[DFT-r2SCAN] VNi2Ru2Si3 in #115: N(E) within ~0.4 eV of EF = 0.576 states/eV per atom
[BEEF-vdW] Cd2Sn2SeS2Te in P4mm (remark: doubtful: it includes the strain energy of another functional's geometry): ΔE_mix vs. P4mm Cd2Sn2Se3Te and P4mm Cd2Sn2S3Te = 8.619 meV per atom
[PBEsol+DMFT] MgZn2NiO4 in #65: maximum PM-phase persistent d-shell moment = 1.894 μB, max. instantaneous d moment = 1.920 μB
[DFT-r2SCAN] Au3Ag3In2(11-20) surface in #156, 5.9 Å film (remark: doubtful): N(E) within ~0.2 eV of EF = 0.430 states/eV per atom